First-principles data

[HSE06 ΔSCF on r²SCAN+rVV10 geometries] bare GaAs(110), O atom (bonded to 3 Ga of the surface) of reacted N2O (split into N2 (with no bond to the surface) and O (on Ga)), coverage 0.74 per nm² (remark: not checked against measurements; other products may be lower): O 1s core-electron binding energy shift (ΔCEBE) relative to O bound to N in an isolated N2O molecule = -6.67 eV
[PBEsol on HSE06 geometries] baddeleyite-type HfO2, defect pair of substitutional Zr on the Hf site and substitutional Ba on the Hf site, charge -1, spin 1/2, about C1 symmetry, nucleus: Zr with 7 O at 1.93 to 2.28 Å, part of the defect, 4.68 Å from the atom with the most spin (remark: this charge is never the stable one; the isotropic part lacks core polarization): axial hyperfine parameter b of ⁹¹Zr (defined by A∥ = a + 2b) = -0.08 MHz
[RPBE//rev-vdW-DF2] Ir(CO)2 adsorbed on Ir(100) (remark: the same calculation in rev-vdW-DF2 missed its lab check): energy of formation from Ir(s), CH4(g), H2O(g) and H2(g) = 2.54 eV
[optB86b-vdW on r²SCAN geometries] Ta4N3 (I4/mmm), Li on Ta's site, vacancy-ordered rock-salt structure, the lowest of the inequivalent sites (remark: not checked against measurements): solution energy of Li relative to bulk Li and bulk Ta = -0.44 eV
[HISS] alpha-quartz SiO2, F interstitial defect, net spin 0 μB at charge +1 and 1 μB at charge 0, in a metastable form at charge +1 (remark: the same atoms are lower as another defect; this method missed its lab check): (+1/0) thermodynamic transition level above the valence band edge = 1.23 eV, (+1/0) thermodynamic transition level below the conduction band edge = 7.74 eV
[r²SCAN+rVV10] TiN(111), with a full layer of NH in the places of the next N, reaction N-H* + Hf(NEtMe)4 → N-Hf(NEtMe)3* + HNEtMe (first ligand exchange), 0.93 nm² cell (remark: crowded by its periodic images): ZPE contribution to the surface reaction barrier Ea, referenced to the adsorbed reactant = -0.06 eV, zero-point energy correction to the transition-state energy relative to the separated reactants = -0.06 eV
[HSE06//r²SCAN+rVV10] hydroxylated α-Al2O3(1-102), with 4.1 terminal OH and 4.1 bridging OH per nm², after replacing 5.8 OH per nm² by Cl, removal of one surface atom as AlCl3(g), 1.22 nm² cell (remark: not checked against measurements; a rebuilt layer, which a real surface needn't reach; an upper bound; the starting surface has a lower form): removal energy at the easiest site found, with any ligands taken from the surface = 2.88 eV
[r²SCAN+rVV10] Si(100)-(2×1), with one H on each dimer atom, etch step (*Si)2(*SiH)SiCl + Cl(g) → (*Si)(*SiH)SiCl2 + *Si• (Cl• breaking the Si-Si back bond), 1.18 nm² cell (remark: not checked against measurements; without the halogen atom's spin-orbit coupling): ΔE from the separated reactants to the product = -1.64 eV
[HSE06] ZrSiO4 (I41/amd, tetragonal), defect pair of the O vacancy and substitutional La on the Zr site, charge +2, spin 1/2, about C1 symmetry, nucleus: Zr with 8 O at 2.05 to 2.31 Å, 2.12 Å from the atom with the most spin (remark: the defect's images may have set the spin's place; the isotropic part lacks core polarization): axial hyperfine parameter b of ⁹¹Zr (defined by A∥ = a + 2b) = 0.47 MHz
[HSE06 on r²SCAN geometries] amorphous Ga-Zn oxide (Ga:Zn = 1:5), O atom (bonded to 1 Ga and 2 Zn; 2.75 Å from the defect) at an O vacancy holding two H (charge 0; as two H on metals; the missing O was bonded to 1 Ga and 3 Zn; nearest metals Ga at 1.6 Å, Zn at 2.1 Å, Zn at 2.2 Å, Zn at 3.0 Å and Zn at 3.5 Å) (remark: such values missed their lab check; a learned potential made the glass; includes a lasting rearrangement of the glass; the sign means little, as η is near 1): nuclear quadrupole coupling constant C_Q of ¹⁷O = 4.86 MHz
[HSE06 ΔSCF on r²SCAN geometries] zinc-blende ZnS (F-43m), vacancy of S next to a vacancy of S, charge -2, atom: Zn with 2 S at 2.41 to 2.52 Å and 2 Zn at 2.56 to 2.58 Å, 2.2 Å from the defect (remark: such values missed their lab check, which had only other elements): Zn 2p core-level shift relative to the perfect crystal = -1.08 eV
[RPBE//r²SCAN+rVV10] HfF4(100) facet, ligand transfer F* + BCl3 → Cl* + BFCl2, which hands Cl to a top Hf atom (originally bonded to 6 F; already with 1 Cl in place of as many F), 1.52 nm² cell (remark: not checked against measurements): adsorption energy E_ads prior to reaction, with negative values for exothermic adsorption = 0.81 eV, net reaction energy including product desorption, relative to the separated reactants = 0.40 eV, reaction energy before product desorption, relative to the separated reactants = 0.88 eV, energy to desorb the gaseous product = -0.48 eV
[r²SCAN+rVV10] silicon-rich amorphous SiN:H network in which H makes up 13% of the atoms (Si52N56H16 cell), reaction Si-Si + NH3 → Si-NH2 + H-Si of one molecule with one Si-Si bond, lowest found in a search over such bonds (remark: barely checked against measurements; the glass is a bond-switching model; probably about 0.2 eV too low, to judge by coupled cluster on molecules; a higher saddle may lie on the way): reaction barrier measured from the free molecule and the empty glass = 0.47 eV
[r2SCAN] amorphous InZnO_x (In/Zn = 1/3), Zn atom (bonded to 4 O; 3.61 Å from the defect) at interstitial H (charge -1; as a hydroxyl; nearest metals Zn at 2.3 Å, Zn at 2.4 Å, Zn at 2.4 Å, In at 2.7 Å and Zn at 2.8 Å) (remark: not checked against measurements; a learned potential made the glass; it may ionize in a larger cell; metals trap two of the electrons, and in HSE06 such forms are almost never as stable as charge +1; includes a lasting rearrangement of the glass; without the cell's charged background, about 0.2 eV higher per unit of positive charge; with the core hole its sign may differ): Zn 1s binding energy shift in the initial-state approximation, relative to the Zn mean in the pristine film = -0.11 eV, initial-state zinc 1s core-electron binding energy minus that of the same atom without the defect = -0.21 eV
[harmonic transition-state theory on rev-vdW-DF2] SiHCl3* → SiHCl2* + Cl* on the Si-terminated NbSi2(10-12) surface with 3.9 CH3O/nm² preadsorbed, 1.53 nm² cell (remark: this method missed its lab check on clean surfaces' barriers; it may split as it lands; the path may rise further; only an estimate, as no saddle converged; may be too fast, as any rise to the separated fragments isn't counted): log10 of the forward rate coefficient in s⁻¹ at 200 °C = 7.8, log10 of the forward rate coefficient in s⁻¹ at 300 °C = 8.5, log10 of the forward rate coefficient in s⁻¹ at 400 °C = 9.0
[r²SCAN+rVV10] clean strained Si(001)-(2×1), ε∥ = +3.0%, reaction Pb (adatom) + Si (top layer) → Pb (top layer) + Si (adatom) (incorporation of an adatom), 2.51 nm² cell (remark: not checked against measurements): ΔE_inc (negative if favourable) = 0.20 eV
[harmonic transition-state theory on rev-vdW-DF2] AlCl3* dissociation to AlCl2* and Cl* on the Al/Co-terminated CoAl(110) surface at a preadsorbed PF3 coverage of 3.3 nm⁻², 0.91 nm² cell (remark: this method missed its lab check on clean surfaces' barriers; may be too fast, as any rise to the separated fragments isn't counted; further bonds break past the saddle): log10 of the forward rate coefficient in s⁻¹ at 200 °C = 9.3, log10 of the forward rate coefficient in s⁻¹ at 300 °C = 10.0, log10 of the forward rate coefficient in s⁻¹ at 400 °C = 10.4, log₁₀ of the reaction probability per gas-surface collision at 300 °C, without blocking by the layer = 0.0
[ωB97X-D3(BJ)] the transition state of the gas-phase protolysis Si(CH3)3(N(CH3)2) + CH3C(O)OH → Si(CH3)3(OC(CH3)(O)) + HN(CH3)2, singlet path: length of the breaking Si–N bond = 2.07 Å, Si-N Mayer bond order (breaking bond) = 0.58, length of the breaking H–O bond = 1.74 Å, H-O Mayer bond order (breaking bond) = 0.16, bond-forming Si···O distance = 1.88 Å, Mayer bond order (MBO) of the Si–O bond being formed = 0.67
[r²SCAN with HSE06 band edges] ordered AlSb0.125As0.875 (F-43m, cubic), substitutional P on the Sb site, an ordered alloy, with the pure elements as reservoirs (remark: not checked against measurements): formation energy (EF = Eg/2) = -1.31 eV, most stable charge state with the Fermi level at midgap = 0.00 e
[harmonic transition-state theory on r²SCAN+rVV10//rev-vdW-DF2] the reaction SiIOCH(CH3)2* → CH3CH(CH3)O* + SiI* on Si-terminated C49-TiSi2(021) (axes a < c < b) (remark: the same calculation in rev-vdW-DF2 missed its lab check on barriers): log10 of the forward rate coefficient in s⁻¹ at 200 °C = 7.7, log10 of the forward rate coefficient in s⁻¹ at 300 °C = 8.6, log10 of the forward rate coefficient in s⁻¹ at 400 °C = 9.1, log10(k_rev/s⁻¹) at 300 °C, per site at unit coverages = 2.3
[HSE06 on r²SCAN geometries] amorphous GaZnO_x (Ga/Zn = 1/2), O atom (bonded to 3 Zn; 2.52 Å from the defect) at interstitial H (charge -1; as H on metal; nearest metals Ga at 1.6 Å, Zn at 1.7 Å, Zn at 2.8 Å, Ga at 3.1 Å and Zn at 3.4 Å) (remark: such values missed their lab check; a learned potential made the glass; usually not the lowest form at this charge; includes a lasting rearrangement of the glass): nuclear quadrupole coupling constant C_Q of ¹⁷O = 5.50 MHz
[HSE06] w-AlN, defect pair of substitutional Be on the Al site and substitutional B on the Al site, charge 0, spin 1/2, about C1 symmetry, nucleus: N with 1 B at 1.60 Å and 2 Al at 1.95 to 1.96 Å, with the most spin: integrated p spin density inside the atomic PAW sphere = 0.510 electrons
[r²SCAN+rVV10] H/3C-SiC(001)-2×1, reaction NH3(g) + H* → NH2* + H2(g) (exchange with a surface group; the two bonds swap partners) at a surface Si atom, 1.52 nm² cell: N-Si internuclear distance across the new bond in the optimized product structure = 1.71 Å
[r²SCAN ΔSCF on r²SCAN+rVV10 geometries] bare CoSi2(111), ending in a Si-Co-Si trilayer, surface Co atom (bonded to 6 Si, and to Cl of the adsorbate; 0.6 Å below the adsorbate-free surface's top heavy atom) beside reacted PCl3 (split into P (on Co and Si), 2 × Cl (on Si) and Cl (on Co and Si)), coverage 0.91 per nm² (remark: its lab check passed, but had no case like this; its calibration, in a metal, may not carry over; other products may be lower): BE(Co 2p3/2) relative to the Fermi edge with single-line experimental calibration = 778.14 eV
[r²SCAN+rVV10] S-for-anion substituted Pca21 HfO2, 3.12% of the anion sites, stress-free, Hf32O62S2 cell (remark: not checked against measurements): calculated bandgap energy (counting any defect levels) = 3.3 eV
[PBEsol on HSE06 geometries] Ge-I, defect pair of a Ge vacancy and substitutional Bi, at the measured lattice, charge 0, spin 1/2, about Cs symmetry, nucleus: Ge with 3 Ge at 2.46 to 2.49 Å, 3.59 Å from the atom with the most spin (remark: probably depends on the cell's size; sensitive to the k-mesh; rough, as it's sensitive to the k-mesh; the isotropic part lacks core polarization): a_iso(⁷³Ge) = -0.41 MHz, anisotropic ⁷³Ge hyperfine coupling constant b (A∥ = a + 2b) = 0.20 MHz
[HISS] wurtzite GaN, defect pair of the Ga vacancy and substitutional Mg on the Ga site, net spin 1 μB at charge +1 and 0 μB at charge 0 (remark: such values missed their lab check): vertical photoluminescence energy for electron capture at charge +1 = 1.79 eV, vertical excitation energy from the defect level to the CBM, initial charge state 0 = 3.28 eV, vertical emission energy for recombination of a valence band hole with the defect in charge state 0 = 0.78 eV, vertical optical ionization energy, hole to the valence band, initial charge state +1 = 2.27 eV
[rev-vdW-DF2] reaction Ni(dmap)2* → Ni(CH3N(CH3)CH2C(CH3)O)(dmap)* + H* on Al/Ni-terminated NiAl(110) precovered with 7.3 CH3 per nm², 1.64 nm² cell, dmap: 1-dimethylamino-2-propoxide (remark: this method missed its lab check on clean surfaces' barriers; it binds differently on the clean surface): coverage-induced shift of the transition-state energy from its clean-surface value, both relative to the gas phase = 1.31 eV
[CCSD(T)//ωB97X-D3(BJ)] metathesis reaction SiHBr3 + AlH3 → SiH2Br2 + AlH2Br in the gas phase (remark: not checked against measurements; its basis overbinds saddles with such heavy atoms, so the barrier is probably too low): enthalpy of activation at 298 K (singlet pathway, from separated reactants) = 8.1 kJ/mol
[HSE06 (relaxed in HSE06)] F dopant at the O site of amorphous Ga-Zn-O with cation ratio Ga:Zn = 5:1, at an O site originally bonded to Ga at 1.81 Å, Ga at 1.87 Å, Ga at 1.96 Å, Fermi level at the conduction band minimum, against ½F2 and ½O2 (remark: a learned potential made the glass; not checked against measurements; one site in one model): defect formation energy, q = +1 = -0.19 eV
[LAK on r²SCAN geometries] amorphous In-Ga oxide (In:Ga = 1:1), In atom (neighbours O at 2.07, 2.12, 2.16, 2.33 and 2.40 Å; H at 1.81 Å; nearest metal Ga at 3.01 Å; 1.81 Å from the defect) at an O vacancy holding one H (charge -1; as H on metal; the missing O was bonded to 2 In and 1 Ga; nearest metals Ga at 1.5 Å, In at 1.8 Å, In at 2.3 Å, Ga at 3.0 Å and Ga at 3.3 Å) (remark: such values missed their lab check, which had only other elements; a learned potential made the glass; it may ionize in a larger cell; metals trap two of the electrons, and in HSE06 such forms are almost never as stable as charge +1; the sign means little, as η is near 1): ¹¹⁵In NQCC (C_Q) = -190 MHz, electric field gradient asymmetry parameter = 0.94
[TASK] interstitial O near the interface of SiO2 on GaN(1-100), 0.5 Å into the amorphous SiO2 from interface 1, bonded to 2 Si at charge 0, bonded to 2 Si at charge -2 (remark: one site in one model; a metastable level in HSE06; the defect moves or rebonds away from this site; not converged with the cell's size; the same calculation in HSE06 missed its lab check): thermodynamic charge transition level ε(-1/-2) referenced to the GaN valence band maximum = 1.97 eV